Simulation summary

* O vacancy near where Al₂O₃ meets the cation-terminated (001) face of In₀.₅Ga₀.₅As, 5.8 Å into the amorphous Al2O3 from interface 2, the lower cation-terminated (001) face of In0.5Ga0.5As against Al2O3, at a site bonded to 3 Al: HISS (remark: one site in one model; a metastable level in HSE06; not converged with the cell's size; the same calculation in HSE06 missed its lab check) +1/0 trap level above the In₀.₅Ga₀.₅As valence band edge 0.76 eV